Computed values

film of Pt (111) [Fm-3m] on LuRh2 (111) [Fd-3m]; r²SCAN+rVV10; ideal work of separation 5.56 J m-2; shortest distance across the interface 2.61 Å; Φ(Pt) − Φ(LuRh2) 1.88 eV